DFT results

DFT-HSE06 run on V3Zn6Al2Ga (space group C2/m), -1.5% biaxial strain in the (001) plane finished: near-Fermi-level density of states (DOS, window half-width ≈ 0.4 eV) = 0.229 states/eV per atom, strain energy per atom = 5.620 meV per atom, half-trace of the in-plane stress tensor (compression negative) = -4.536 GPa